AgSbF4 (P4/mmm, tetragonal) by DFT-PBEsol => incompressibility 85 GPa
Sr2CoZnO2Se2 (P3m1, trigonal) by PBEsol+DMFT (remark: not the ground state) => largest long-lived d-shell local moment in the paramagnetic state 2.825 μB, highest instantaneous on-site magnetic moment of the d electrons 2.860 μB
MgHg4STe4 (Imm2, orthorhombic), under uniaxial strain of -2% in the [001] direction by PBEsol+D3 => total energy per atom referenced to zero strain 0.518 meV per atom, stress along the uniaxial loading direction (positive for tension) -0.262 GPa
V2Ru3Ir3 (P-6m2, hexagonal) by DFT-PBEsol => ΔEf -0.3 eV atom⁻¹
LaRh2B2N (I4/mmm) by DFT-PBEsol => average volume per atom 12 Å3/atom
KLaSe2 (P-3m1, trigonal) by mBJ => mh* (harmonic average over directions) 0.946 m_0
B2PAs (P-4m2, tetragonal), at a pressure of 12 GPa by GFN1-xTB (tight binding) => calculated band gap 1.5 eV
BaSrLa4Cd2O10 (I422, tetragonal) by DFT-r2SCAN (remark: doubtful) => mh* (harmonic average over directions) 1.250 m_0
half-Heusler LiAlGe by AM05 (remark: doubtful: so small a gap may close between the k-points) => calculated band gap 0.0 eV
K2TeCl4 (I4/mmm, tetragonal) by PET-MAD-S 1.6 (machine-learned potential) => minimum optical phonon frequency ω_min at the Γ point (imaginary modes negative) 50.93 1/cm
Li4SrSb2 (R-3m) by PET-OMat-S (machine-learned potential) => ΔEf -0.8 eV atom⁻¹
InGa2BAs4 (R3m, rhombohedral), biaxial ε∥ = -1.6%, (0001) plane by GFN1-xTB (tight binding) => average volume per atom 21 Å3/atom
Sc2YAl2N5 (R3m, rhombohedral), +3% (0001) biaxial strain, out-of-plane dimension fixed by HISS => calculated band gap 1.8 eV
BaZnIn3 (I-4m2, tetragonal) by r2SCAN+D4+SOC => average volume per atom 28 Å3/atom
Cu2HgSiS4 (I-42m, tetragonal) by HISS => average volume per atom 19 Å3/atom
RhCu2Zn4 (I4/mmm) by LAK => density of states N(E) averaged over approximately EF ± 0.2 eV 0.298 states/eV per atom
V3Al (Pm-3n) by WC => density of states N(E) averaged over approximately EF ± 0.2 eV 1.905 states/eV per atom, maximum local spin moment 0.000 μB
K2Na2SiO4 (C2/m) by DFT-HSE06 => average distance from the Si site to its 6 nearest neighbors 1.926 Å
Er2PdAg (P4/mmm) by DFT-r2SCAN => ΔEf -0.7 eV atom⁻¹
K2BaCdBiSb (I212121, orthorhombic) by DFT-r2SCAN => ΔEf -0.7 eV atom⁻¹
Ca2CuAuO4 (P4/mmm, tetragonal) by MACE-MPA-0 (machine-learned potential) (remark: without LO-TO splitting) => highest optical phonon frequency at Γ 742 1/cm
CsLaO2 (R3m, rhombohedral) by DFT (LDA) => average volume per atom 20 Å3/atom
Sc2GaN3 (P-3m1, trigonal), biaxial ε∥ = -0.5%, (0001) plane by TASK => calculated band gap 1.7 eV
ScRh2NiB (P4/mmm), -1.5% biaxial strain in the (110) plane by DFT-r2SCAN => average volume per atom 13 Å3/atom
Ba2BiNbO6 (R-3, rhombohedral) by CHGNet 0.3.0 (machine-learned potential) => average volume per atom 16 Å3/atom
CdHg3Zn4Se8 (P3m1, trigonal) by PET-OMat-S+D3(BJ) (machine-learned potential) => average volume per atom 26 Å3/atom
In3AlAsSb3 (R3m, rhombohedral) by HISS => calculated smallest valence-to-conduction band gap at the same k-point 0.511 eV, mh* (harmonic average over directions) 0.114 m_0
W2VB4 (Immm, orthorhombic) by DFT-PBEsol => average volume per atom 9 Å3/atom
zinc-blende MgS by DD-RSH-CAM => calculated smallest valence-to-conduction band gap at the same k-point 5.376 eV
TaW3Si8 (Pmmm, orthorhombic) by DFT-r2SCAN => lattice parameter a 3.223 Å, cell parameter along the b axis 6.447 Å, unit-cell edge length c 7.891 Å, density 9.693 g/cm3, average distance from each atom to its closest neighbor 2.614 Å
Ti2HfRh3 (P4/mmm, tetragonal), with the lattice vectors of Ti2NbRh3 by DFT-r2SCAN => density of states N(E) averaged over approximately EF ± 0.2 eV 0.874 states/eV per atom, isotropically averaged Drude plasma energy 4.093 eV, ωp (basal plane) 4.516 eV, c-axis Drude plasma frequency 3.079 eV, orientationally averaged ρλ figure of merit 11.22 10⁻¹⁶ Ω m², ρλ perpendicular to the c-axis 9.475 10⁻¹⁶ Ω m²
Bf-TiB by HSE03 => density of states N(E) averaged over approximately EF ± 0.2 eV 0.384 states/eV per atom, average electron speed at the Fermi level 5.128 10⁵ m/s